At the PBEsol level, PbMgSSe (space group R3m, rhombohedral) (-2.4% uniaxial strain along [0001]) shows a lowest ω$_{opt}$(Γ) (< 0 if imaginary) of 76.55 1/cm.

At the HSE06 level, AuAgLa$_{6}$O$_{12}$ (space group C2/m, monoclinic) (-3% biaxial strain in the (001) plane) shows a calculated bandgap of 2.7 eV.

According to LDA, C$_{4}$H$_{10}$Se (space group P1, triclinic) has a cell volume per atom of 8 Å³/atom.

At the optB88-vdW level, W$_{3}$TaC$_{2}$N$_{2}$ (space group Cm, monoclinic) shows a DOS within ~0.2 eV of E$_{F}$ of 0.227 states/eV per atom.

At the PBEsol level, Zn$_{3}$PbSe$_{2}$Te$_{2}$ (space group Pmm2, orthorhombic) (on the lattice of CdZn3Se2Te2) (remark: doubtful) shows a m$_{h}$* (harmonic average over directions) of 0.349 m_e.

According to HSE06, Au$_{2}$BaP$_{4}$ (space group Fddd, orthorhombic) has a calculated bandgap of 0.7 eV.

According to CAM-B3LYP, CoPSe (space group P2$_{1}$3, cubic) (on the lattice of CoPS) has a calculated lowest direct band-gap energy E$_{dir}$ of 4.900 eV.

According to r2SCAN, Fe3In2B2 (space group Cmmm) (spins alternating (100) planes) has a calculated bandgap of 0.0 eV.

At the r2SCAN level, Co$_{7}$Ag (space group P$\bar{6}$m2, hexagonal) shows a cell volume per atom of 12 Å³/atom.

At the HSE06 level, MoV$_{3}$C$_{4}$ (space group Imma, orthorhombic) shows a calculated bandgap of 0.0 eV.

At the r2SCAN level, Zn$_{2}$Cd$_{4}$MgTe$_{7}$ (space group Imm2, orthorhombic) shows a unit cell dimension a of 4.523 Å, a lattice parameter b of 4.527 Å, a unit-cell edge length c of 45.17 Å, a ρ of 5.378 g cm⁻³, an avg. NN distance r$_{NN}$ of 2.758 Å and a d$_{min}$(Zn–first shell) of 2.681 Å.

At the PBEsol level, SnAlPd (space group R3m, rhombohedral) (on the lattice of PdInSn) shows a DOS within ~0.2 eV of E$_{F}$ of 0.464 states/eV per atom and a mean magnitude of the group velocity on the Fermi surface of 6.686 10⁵ m/s.